Calculated properties

Co7Cu3 in Amm2, Ni substituting for Co (site 6 of 7), 7.14% Ni
functional: r²SCAN
density of states within about 0.4 eV of the Fermi level: 0.727 states/eV per atom
spin polarisation near the Fermi level: -61.51 %
net spin moment of the cell: 23.64 μB
largest spin moment on one atom: 1.930 μB